We ran PET-MAD-S 1.6 (machine-learned potential) on ordered InAs$_{0.8}$Sb$_{0.2}$ (R3m, No. 160) (uniaxial [11$\bar{2}$0] strain of +1.5%, laterally clamped) and found that its strain energy is 1.760 meV per atom and its uniaxial stress (+ tensile, − compressive) is 1.285 GPa.
We ran PET-OMat-S (machine-learned potential) on beta-tellurium(VI) oxide (uniaxial [0001] strain of +1.6%, laterally clamped) and found that its strain energy is 2.212 meV per atom and its uniaxial stress (+ tensile, − compressive) is 3.622 GPa.
When Li$_2$O (dilithium oxide) (P4$_2$/mnm, No. 136) (uniaxial [100] strain of +1.5%, laterally clamped) is calculated with PBEsol+D3(BJ), the strain energy is 0.318 meV per atom and the uniaxial stress (+ tensile, − compressive) is 1.236 GPa.
We ran EAM (force field) on ordered Ta$_5$Mo$_{0.5}$W$_{0.5}$ (C2/m, No. 12) ((001) in-plane biaxial strain of +1.5%) and found that its strain energy is 7.785 meV per atom and its mean biaxial stress (tension positive) is 4.674 GPa.
When Ga$_2$AlNAs$_2$ (Imm2, No. 44) (+0.75% [100] uniaxial strain) is calculated with DFT (PBEsol), the strain energy is 0.459 meV per atom and the uniaxial stress (+ tensile, − compressive) is 1.066 GPa.
We ran r2SCAN+SOC on HfTe (I4$_1$md, No. 109) (+2.25% shear, axes [110] and [001]) and found that its strain energy is 1.907 meV per atom and its σ$_{shear}$ is 1.160 GPa.
When LaCeIr2Ga6 (Amm2) (+2% biaxial strain in the (001) plane, other dimensions held) is calculated with MACE-MPA-0 (machine-learned potential), the strain energy is 6.999 meV per atom and the mean biaxial stress (tension positive) is 2.668 GPa.
When full-Heusler TaFe2Al (Fm-3m) (+1.6% biaxial strain in the (110) plane) is calculated with MS2, the strain energy is 8.442 meV per atom and the mean biaxial stress (tension positive) is 7.653 GPa.